Computed values

Within SevenNet-l3i5 (machine-learned potential), trigonal Al₃B₃As₄Sb₂ in P3m1 is found to have a shear modulus (Hill average) of 32.45 GPa, a Young's modulus (Hill average) of 84.13 GPa, an elastic constant C11 of 106.6 GPa, an elastic constant C12 of 37.29 GPa, an elastic constant C13 of 47.72 GPa and an elastic constant C33 of 153.7 GPa. Within MACE-MPA-0 (machine-learned potential), orthorhombic Rh₇PdMo in Imm2 is found to have a shear modulus (Hill average) of 126.0 GPa, a Young's modulus (Hill average) of 324.0 GPa, a highest zone-centre vibration of the computed cell of 210.8 cm⁻¹, an energy of mixing from MoPd8 and MoRh8 in the I4/mmm structure of 18.74 meV/atom, a Poisson's ratio (Hill average) of 0.286 and a longitudinal speed of sound in a polycrystal of 5.979 km/s.